DFT results

1. orthorhombic perovskite cadmium hafnate: a fit to the RPA's screening (on r2SCAN's bands) range-separation parameter 1.45 Å⁻¹
2. aluminium vanadate (AlVO4) (P3121, #152): a fit to the RPA's screening (on r2SCAN's bands) range-separation parameter 1.26 Å⁻¹